Computed values

* trigonal ZnHgCd₂S₄ (space group P3m1, No. 156), (0001)-plane biaxial strain: -1.6%: Stillinger-Weber (force field) V/N 23 Å3/atom